First-principles data

We ran r²SCAN on a HfPt₈(100) slab (I4/mmm) (16.8 Å thick film) and found that its average nearest-neighbor distance is 2.747 Å, its film thickness (nucleus to nucleus) is 15.35 Å and its shortest interatomic distance is 2.718 Å.
We ran r²SCAN on Sn substituting for Pd in PdCuGaO4 (Imma) (1 in 4) and found that its lattice parameter a is 5.916 Å, its unit cell dimension b is 6.103 Å, its c-axis length is 8.504 Å, its average distance from the dopant site to its 6 nearest neighbors is 2.074 Å and its lattice volume change on a per-atom basis is 1.728 %.
We ran DFT-LDA on Ir₄CuAl₂Ga (Fmm2) and found that its density of states within about 0.4 eV of the Fermi energy is 0.397 states/eV per atom.
We ran HSE on CoPt₅ (P6̄2m) and found that its net magnetization is 0.77 Bohr magnetons per atom.
We ran r²SCAN on Pt substituting for Pd in Sr2PdSn3 (Fmmm) (1 in 4) and found that its energy of substitution is -0.25 eV.
When a RhCo₈(100) slab (I4/mmm) (11.2 Å thick film) is calculated with GGA-PBEsol, the E_surf is 2.81 J m-2.
When a neutral V_Cu center in MgTiCu₄ (F4̄3m) (24 atoms per supercell) is calculated with rev-vdW-DF2, the density of states within about 0.4 eV of the Fermi energy is 0.745 states/eV per atom.
We ran DFT-LDA on CdSn₂O₂Br₂ (C2/m) and found that its calculated smallest direct gap is 1.817 eV.
When Zr₂TiNi (P4mm) is calculated with AM05 (remark: without LO-TO splitting), the highest phonon wavenumber at q = 0 (without LO–TO splitting) is 261 cm-1.
We ran r2SCAN+D3(BJ) on V₂W (P6₃/mmc) and found that its density of states within about 0.4 eV of the Fermi energy is 0.703 states/eV per atom.
We ran r²SCAN on a Pb_Bi center in RbLi₂BiCl₆ (R3̄) (site fraction 1/4) and found that its net spin magnetisation per cell is 1 Bohr magnetons and its max. atomic spin moment m_s is 0.214 Bohr magnetons.
We ran optB88-vdW on a Ca₂SnO₄(100) slab (Pbam) (8.6 Å thick film) and found that its electron affinity (EA) is 3.94 eV.